Simulation summary

[DFT (r2SCAN)] amorphous indium gallium zinc oxide with an atomic ratio of In:Ga:Zn = 5:1:3, O atom (bonded to 3 In and 1 Zn; 1.73 Å from the defect) at interstitial H (charge -1; as a hydroxyl; nearest metals In at 2.5 Å, In at 2.5 Å, Zn at 2.5 Å, In at 2.6 Å and In at 2.7 Å) (remark: such values missed their lab check; a learned potential made the glass; it may ionize in a larger cell; metals trap two of the electrons, and in HSE06 such forms are almost never as stable as charge +1; includes a lasting rearrangement of the glass): ¹⁷O NMR quadrupolar coupling parameter C_Q = 3.24 MHz, quadrupolar asymmetry parameter η_Q = 0.88
[r2SCAN on r2SCAN+rVV10 geometries] α-quartz SiO₂(101̄0) (vicinal silanol density 7.6 nm⁻²), C atom (bonded to 3 H and Ga; one of 3 alike) of intact adsorbed GaMe3, adsorbed at an areal density of 0.76/nm²: Bader charge on C in the ground state = -0.42 e, Bader atomic charge q(C) in the core-hole final state, hole charge counted = -1.22 e, increase in the adsorbate's Bader electron population with the core hole (an overestimate of the charge transfer) = 0.07, initial-state C 1s CLS range over like atoms (max − min) = 0.36 eV
[DFT (r2SCAN)] Ge-I, C-P pair (C_Ge–P_Ge), at the measured lattice, charge -1, C3v symmetry, local vibrational mode: the 2nd highest of 2, 2-fold degenerate: harmonic vibrational frequency = 342 cm⁻¹, harmonic wavenumber for a supercell of 64 lattice sites with single-k-point sampling = 345 cm⁻¹
[r2SCAN+rVV10] ZrF₄(1̄11) in the β phase, ligand transfer F* + HCOOH → HCOO* + HF, which hands HCOO to a top Zr atom (originally bonded to 6 F), lateral cell area of 1.80 nm² (remark: the saddle may be that of another motion): ΔE_ZPE for the barrier measured from the adsorbed state = -0.09 eV, ZPE correction to the transition-state energy (vs. separated reactants) = -0.02 eV
[rev-vdW-DF2] single Ir dopant replacing a host atom 2.3 Å under the Pd(111) surface: Ir z-coordinate relative to the top atoms of the clean slab (positive towards vacuum) = -2.26 Å, Ir off-centering distance = 0.00 Å, r(Ir–nearest Pd) = 2.73 Å, net charge on iridium (Bader partitioning) = 0.04 e, maximal displacement magnitude among host atoms = 0.04 Å
[rev-vdW-DF2 with HSE06 band edges] fluorite CaF₂, Br atom occupying a F lattice site, μ_i = μ_i(pure element) for every species (remark: not checked against measurements): formation energy for E_F in the middle of the band gap = 5.22 eV, most stable charge state with the Fermi level at midgap = 0.00 e
[DFT (r2SCAN)] amorphous indium gallium zinc oxide with an atomic ratio of In:Ga:Zn = 2:1:3, H atom (neighbours Zn at 1.81 Å (which has 3 O), In at 1.88 Å (3 O); nearest O at 2.78 and 2.86 Å) at an O vacancy holding one H (charge +1; as H on metal; the missing O was bonded to 2 In and 2 Zn; nearest metals Zn at 2.0 Å, In at 2.1 Å, In at 2.4 Å, Zn at 2.5 Å and Zn at 3.5 Å) (remark: such values missed their lab check, which had only other elements; a learned potential made the glass): ²H quadrupole coupling constant C_Q = 0.036 MHz, quadrupolar asymmetry parameter η_Q = 0.73
[hybrid DFT (HSE06)] ordered Hf₀.₅Zr₀.₅O₂ in Pc, Al-N pair (Al_Hf–N_O), polar orthorhombic phase, Hf and Zr in alternate (001) planes, charge +3, spin 1/2, on the O site with 2 Hf and 1 Zr at a mean 2.11 Å, about C1 symmetry, nucleus: Hf with 7 O at 2.08 to 2.28 Å, 3.03 Å from the atom with the most spin (remark: the isotropic part lacks core polarization): hafnium-177 hyperfine interaction tensor eigenvalue closest to zero = 3.32 MHz, intermediate-magnitude principal value of the ¹⁷⁷Hf hyperfine tensor = 3.58 MHz, largest-magnitude principal value of the ¹⁷⁷Hf hyperfine tensor = 5.50 MHz
[DFT (r2SCAN)] amorphous In-Ga-Zn oxide (In:Ga:Zn = 3:2:1), Ga atom (bonded to 5 O at 1.87 to 2.21 Å), defect-free, quenched sample 4 (remark: such values missed their lab check; a learned potential made the glass): ⁷¹Ga quadrupolar coupling constant C_Q = 17.2 MHz, quadrupolar asymmetry parameter η_Q = 0.77
[r2SCAN ΔSCF on r2SCAN+rVV10 geometries] bare RuAl(110), O atom (bonded to H and C, and to Ru of the surface) of intact adsorbed phenol, coverage 1.00 per nm² (remark: not checked against measurements): core-level O 1s binding-energy shift (relative to O bonded to H and C in gaseous phenol, after adding the adsorbate-free surface's work function) = -1.11 eV, initial-state part of the O 1s shift (relative to O bonded to H and C in gaseous phenol, after adding the adsorbate-free surface's work function) = 1.93 eV, final-state (screening) part of the O 1s shift (relative to O bonded to H and C in gaseous phenol, after adding the adsorbate-free surface's work function) = -3.04 eV
[B2GP-PLYP-D3(BJ)//ωB97X-D3(BJ)] gas-phase dissociation CoCp(C2Me2) → Co(C2Me2) + Cp, C2Me2: 2-butyne (remark: not checked against measurements; a ground state's spin is unsure; spin-contaminated): 0 K bond dissociation energy = 3.81 eV
[rev-vdW-DF2] elementary step SiCl₂OC(CH₃)(CHC(CH₃)(O))(ads) → SiClOC(CH₃)(CHC(CH₃)(O))(ads) + Cl(ads) on ScSi(010) with Sc/Si termination, indexed with axes c < a < b: breaking Si-Cl bond distance at the TS = 3.03 Å, ν_imag of the transition state (magnitude, slab frozen) = 64 cm⁻¹, Bader charge on the adsorbate in the transition state (net) = -2.17 e, ΔZPE‡ (forward) = 0.00 eV
[rev-vdW-DF2] inward diffusion of N at the Si-terminated MnP-type RhSi(011) surface, axes b < a < c, the most weakly bound atom of an adsorbed layer of 5.1 N atoms/nm² (4 per cell), with the others left on the surface, from its most stable site on the surface to that up to 2.15 Å deep (remark: not checked against measurements; metastable, as a structure with another adatom moved lies lower; the saddle leads to a state with another adatom moved): overall energy barrier without zero-point correction = 1.62 eV, ZPE(TS) − ZPE(IS) = -0.03 eV, attempt frequency at 300 °C = 5.7e+12 s⁻¹
[optB88-vdW//rev-vdW-DF2] SiH3N(CH3)2 adsorbed on Si-terminated CoSi2(111) precovered with 3.4 acac per nm², 1.49 nm² cell, acac: acetylacetonate (remark: the same calculation in rev-vdW-DF2 missed its lab check on clean surfaces; the surface itself rearranges; the layer rearranges into a lower form than its reference; an adsorbed state may be short-lived; it may split as it lands; the layer has a lower arrangement that the search missed; the clean surface's cell may differ in width; it binds differently on the clean surface): ΔE_ads relative to the clean surface (positive = weaker adsorption) = 0.58 eV
[r2SCAN on r2SCAN+rVV10 geometries] zinc-blende ZnS(110), with one H2S for each top Zn, a third of them split into SH and H, O atom (bonded to Mo; accepting an H bond from S; one of 2 alike) of intact adsorbed MoO2Cl2, coverage 0.82 per nm² (remark: the surface is metastable, as it has a lower form; less sure, as electrons probably drifted into a level that the hole pulls down): Bader atomic charge q(O) in the core-hole final state, hole charge counted = -0.58 e, increase in the adsorbate's Bader electron population with the core hole (an overestimate of the charge transfer) = 0.27
[a mean-field microkinetic model on rev-vdW-DF2 (worse than guessing on published processes)] N₂H₄-based thermal ALD of ruthenium from [Ru(η⁶-p-cymene)(η⁴-1,3-cyclohexadiene)] on Ru(101̄1), doses: 10 Pa for 2 s then 100 Pa for 10 s, with 5 s purges, chd: 1,3-cyclohexadiene, cymene: p-cymene (remark: this model missed its lab check; the model has no sink for the precursor's carbon, so any that stays limits growth; self-limited growth): net Ru growth per cycle at 400 °C = 0.43 atoms/nm²
[DFT (r2SCAN)] amorphous In-Zn-O with In:Zn = 2:1, O atom (bonded to 2 In and 2 Zn; 3.44 Å from the defect) at interstitial H (charge -1; as H on metal; nearest metals In at 1.8 Å, In at 1.9 Å, Zn at 2.6 Å, In at 3.2 Å and Zn at 3.5 Å) (remark: such values missed their lab check; a learned potential made the glass; usually not the lowest form at this charge): ¹⁷O NMR quadrupolar coupling parameter C_Q = -1.50 MHz, quadrupolar asymmetry parameter η_Q = 0.69
[transition-state theory on HSE06-D3(BJ)//r2SCAN+rVV10] clean GaN(0001)-2×2 with Ga adatoms, reaction NH2N(CH3)2(g) → NH2* + N(CH3)2* (dissociative adsorption; NH2 goes to the Ga rest atom and N(CH3)2 to the Ga adatom) at an adatom and the nearest rest atom (bare Ga and bare Ga), 1.05 nm² cell (remark: r2SCAN+rVV10 missed its lab check on barriers): log rate (base 10, s⁻¹ per free site) with the gas at 1 Torr as the initial state, at 700 °C = 3.4, log rate (base 10, s⁻¹ per free site) with the gas at 1 Torr as the initial state, at 900 °C = 3.2, log rate (base 10, s⁻¹ per free site) with the gas at 1 Torr as the initial state, at 1100 °C = 3.0, log10 k (s⁻¹) for barrier crossing from the adsorbed state, 700 °C = 7.3, log10 k (s⁻¹) for barrier crossing from the adsorbed state, 900 °C = 8.4, log10 k (s⁻¹) for barrier crossing from the adsorbed state, 1100 °C = 9.2
[HSE06-D3(BJ)//r2SCAN+rVV10] bare Si(111)-(2×2) surface with adatoms, reaction Al(CH3)3(g) → Al(CH3)2* + CH3* (dissociative adsorption; Al(CH3)2 goes to the Si rest atom and CH3 to the Si adatom) at an adatom and the nearest rest atom (bare Si and bare Si), 1.54 nm² slab cell (remark: r2SCAN+rVV10 missed its lab check on barriers): ΔE‡ (from the adsorbed state) = 0.18 eV, energy of the transition state above the separated reactants = -1.09 eV, barrier for the reverse reaction = 1.49 eV
[PW6B95-D3(BJ)//ωB97X-D3(BJ)] reaction of BCl₃ with HBr to form BBrCl₂ and HCl in the gas phase (remark: the same calculation in ωB97M-V missed its lab check on activation energies): Δ‡H at 298 K (singlet PES, referenced to separated reactants) = 91.2 kJ mol⁻¹
[rev-vdW-DF2] bare Ir(111), band of the Si-H stretch of SiH bonded to three Ir (one mode per cell) at the reacting site after the step SiH2Cl* → SiH2* + Cl* (earlier: SiH2Cl2 dissociates at its bond to Cl), 1.0 nm² cell (remark: such values missed their lab check in r2SCAN+rVV10; one H had left the Si atom beforehand, which the equation doesn't show; the product may have lower forms): harmonic frequency = 2135 cm⁻¹
[r2SCAN+rVV10] isolated slab with 8 metal-atom layers built from bulk ferroelectric Pca21 HfO₂ in the (011) orientation, P along c, adsorption of 1 OH⁻ on the P+ surface and 1 H⁺ on the P− surface per 37 Å² (remark: not checked against measurements; the bare film is only metastable; sensitive to the arrangement of H): ionisation potential shift relative to the clean slab (measured from the bulk valence band maximum, averaged over the two faces) = 0.49 eV
[hybrid DFT (HSE06)] 4H-SiC, Ti-F pair (Ti_Si–Fᵢ), 4H polytype, charge 0, spin 1/2, on the quasi-cubic site of Si, about Cs symmetry, nucleus: Ti with 1 F at 1.87 Å, 4 C at 1.99 to 2.20 Å and 3 Si at 2.53 to 2.58 Å, part of the defect and with the most spin (remark: transition-metal guests' couplings missed their lab check; this charge is never the stable one; the orbital term is left out, and may be large): ⁴⁷Ti anisotropic hyperfine coupling b (A∥ = a + 2b) = 11.3 MHz
[DD-RSH-CAM] zinc-blende InSb in F4̄3m, Rh atom occupying an In lattice site: closest rhodium–antimony distance, charge state 0 = 2.53 Å, distance of the Rh atom from the lattice site, charge 0 = 0.20 Å, closest rhodium–antimony distance, charge state -1 = 2.56 Å, distance of the Rh atom from the lattice site, charge -1 = 0.11 Å
[r2SCAN on r2SCAN+rVV10 geometries] isolated slab with 6 metal-atom layers built from bulk ferroelectric Pca21 ZrO₂ in the (100) orientation, scandium substituted for zirconium in the second cation layer, 2 Sc and 1 oxygen vacancy per 51 Å² (1×2) cell, bare surfaces, polar axis along c (remark: the same calculation in r2SCAN+rVV10 missed its lab check; includes a move of the O vacancy to the surface; includes a rearrangement of a face with the dopants in the middle): E_seg (vs. film center, < 0 favorable) = -0.131 eV per Sc
[r2SCAN on HSE06 geometries] C in Fd3̄m, Al-Mg pair (Al_C–Mg_C), charge +1, spin 1, about C3v symmetry, nucleus: C with 4 C at 1.49 to 1.55 Å, 1.49 Å from the atom with the most spin, mean of 3 alike: atomic spin population (Voronoi partitioning) = -0.003 electrons
[harmonic transition-state theory on RPBE//rev-vdW-DF2] splitting of surface-bound SiH₄ into adsorbed SiH₃ and one hydrogen adatom on the silicon-terminated (112) face of tetragonal WSi₂ precovered with 16.9 fluorine atoms per square nanometer, simulation cell of 1.24 nm² in the surface plane (remark: the layer has a lower arrangement that the search missed; the surface itself rearranges; the layer rearranges into a higher form than its reference, and a lower one may exist; may include a further rebuilding of the surface): log10 of the reactive sticking coefficient at 300 °C, neglecting site blocking by the layer = -24.7
[DFT (r2SCAN)] Ta₂C in P3̄m1, Be in solid solution, element-rich limits at μ_i = μ_i(pure element) or where a vacancy formation energy reaches zero, other compounds neglected (remark: this method missed its lab check): equilibrium activation energy Q for diffusion via Ta vacancies in the Ta-rich limit, measured from its lowest-energy site = 9.99 eV, activation energy for Ta-vacancy-mediated diffusion at equilibrium under C-rich conditions, referenced to the most stable site = 7.10 eV
[r2SCAN on HSE06 geometries] w-AlN, Ti-H pair (Ti_Al–Hᵢ), charge +1, spin 1/2, about Cs symmetry, nucleus: Al with 4 N at 1.86 to 1.98 Å and 1 H at 2.08 Å, 3.07 Å from the atom with the most spin (remark: this charge is never the stable one; the isotropic part lacks core polarization): ²⁷Al isotropic hyperfine coupling constant = 8.16 MHz, axial part b of the aluminum-27 hyperfine interaction (A∥ = A_iso + 2b) = 0.41 MHz
[HSE06-D3(BJ) on r2SCAN+rVV10 geometries] bilayer of α-In2Se3-type In2Te3 (fourfold side down) in AbBcA CaAbC stacking, sites labeled bottom to top, uppercase for anions and lowercase for cations (remark: not checked against measurements; a layer's own planes slip at some shifts, so it may keep its form only by symmetry; sensitive to the layer spacing, which this method didn't relax): relative energy with respect to AbBcA BcCaB stacking = 26.54 meV per unit cell
[RPBE//rev-vdW-DF2] the reaction SiH3Cl* → SiH3* + Cl* on Si-terminated PtSi(011) (axes b < a < c) precovered with 17.7 Pt per nm², 1.58 nm² cell (remark: not checked against measurements; an adsorbed state may be short-lived; it may split as it lands; a bond is so stretched that an adsorbate may be little more than its pieces): reaction energy at infinite separation of the adsorbed species = -1.12 eV
[r2SCAN+rVV10] (001)-oriented polar orthorhombic Hf₀.₅Zr₀.₅O₂ (space group Pca2_1) between short-circuited nitrogen-terminated TiN(111) electrodes, thickness 8 cation planes, ordered alloy, NaCl-type TiN strained to the film, abrupt single-domain model, cubic fluorite as the polarization reference, top interface with 1/2 additional H per outermost cation, polarization down (away from the top) (remark: not checked against measurements; an electrode reconstructed): out-of-plane polarization at the film center normalized to the bulk value = 140 %